Simulation summary

Within r²SCAN+D3(BJ), ZrSn2Se6 (No. 148) (ε_biax = -2.4% in the (0001) plane) is found to have an elastic strain energy of 11.91 meV atom⁻¹ and an average in-plane stress (tensile positive) of -3.138 GPa.

Al2InScN4 (No. 10) ((001) in-plane biaxial strain of +2%, no out-of-plane cell relaxation) was studied in DFT (r2SCAN), where its elastic strain energy equals 13.76 meV atom⁻¹ and its average in-plane stress (tensile positive) equals 10.79 GPa.

Within DFT (PBEsol), LaNa2O6I (No. 148) (ε_biax = +2% in the (11-20) plane) is found to have an elastic strain energy of 5.517 meV atom⁻¹ and an average in-plane stress (tensile positive) of 3.064 GPa.

triclinic CaGe2O5 ((100) in-plane biaxial strain of +2%, no out-of-plane cell relaxation) was studied in DFT (r2SCAN) (remark: doubtful: two programs disagree under PBEsol), where its elastic strain energy equals 9.927 meV atom⁻¹.

Ru4Sr2Ge2AsP (No. 38) ((100) in-plane biaxial strain of +2%, no out-of-plane cell relaxation) was studied in MACE-MPA-0 (machine-learned potential), where its elastic strain energy equals 7.978 meV atom⁻¹ and its average in-plane stress (tensile positive) equals 3.155 GPa.

SnAgSb (No. 216) ([001] axis strained uniaxially by +1.5%) was studied in r²SCAN+rVV10, where its elastic strain energy equals 1.039 meV atom⁻¹ and its uniaxial tensile stress (negative in compression) equals 0.842 GPa.

Within CHGNet 0.3.0 (machine-learned potential), HgLaMg2P3 (No. 194) (+2.4% strain along [11-20], no Poisson relaxation) is found to have an elastic strain energy of 4.208 meV atom⁻¹ and a uniaxial tensile stress (negative in compression) of 2.306 GPa.

Within DFT (PBEsol), HgCd3S2Se2 (No. 160) (shear strain of +1.12% between the [0001] and [11-20] directions) is found to have an elastic strain energy of 0.141 meV atom⁻¹ and a stress in shear of 0.152 GPa.